Calculated properties

r²SCAN+rVV10 gives BaSrYH7 (Cm) a theoretical density of 3.83 g/cm^3, an E_compound − E_competing phases of 48 meV atom⁻¹ and an atomization energy per atom of 3.14 eV atom⁻¹.